When a Ge_C center in β-SiC (charge +2, 2 unpaired electrons, no free-carrier scattering, 1e20 defects/cm³) is calculated with HSE06 (partly with r2SCAN force constants) + T-matrix and Boltzmann transport (remark: the same calculation in r2SCAN missed its lab check on dopants that give free carriers; leaves out scattering by the defect's spin or reorientation; rough, as its electronic state depends on the k-points), the average phonon-defect scattering rate at 2 THz due to the mass difference only is 0.35 ns⁻¹, the average phonon-defect scattering rate at 3 THz due to the mass difference only is 2.3 ns⁻¹, the average phonon-defect scattering rate at 4 THz due to the mass difference only is 11 ns⁻¹, the average phonon-defect scattering rate at 6 THz due to the mass difference only is 180 ns⁻¹, the average phonon-defect scattering rate at 8 THz due to the mass difference only is 120 ns⁻¹ and the average phonon-defect scattering rate at 12 THz due to the mass difference only is 57 ns⁻¹.
When a Ti_Zn center in ZnInGaO₄ (R3m) (ordered model, charge +2, no free-carrier scattering, 1e20 defects/cm³) is calculated with PBEsol (partly with r2SCAN force constants) + T-matrix and Boltzmann transport (remark: the same calculation in r2SCAN missed its lab check on dopants that give free carriers; the real, disordered material conducts heat much less well), the average phonon-defect scattering rate at 0.5 THz due to the mass difference only is 0.00040 ns⁻¹, the average phonon-defect scattering rate at 1 THz due to the mass difference only is 0.0067 ns⁻¹, the average phonon-defect scattering rate at 1.5 THz due to the mass difference only is 0.036 ns⁻¹, the average phonon-defect scattering rate at 2 THz due to the mass difference only is 0.16 ns⁻¹, the average phonon-defect scattering rate at 3 THz due to the mass difference only is 2.5 ns⁻¹ and the average phonon-defect scattering rate at 4 THz due to the mass difference only is 7.2 ns⁻¹.